Simulation summary

Q: What does r²SCAN+rVV10 give for a surface Rh atom (bonded to 9 Rh, and to 2 C of the adsorbate; 0.2 Å above the adsorbate-free surface's top heavy atom) beside intact adsorbed hexafluoroacetylacetone (enol) on clean Rh(111) surface (θ = 1.01 nm⁻²)?
A: The shortest Rh–Rh bond is 2.64 angstrom, the longest Rh–Rh bond length is 2.85 angstrom, the minimum Rh–C bond distance to the adsorbed species is 2.08 angstrom and the longest Rh–C bond length to the adsorbate is 2.17 angstrom.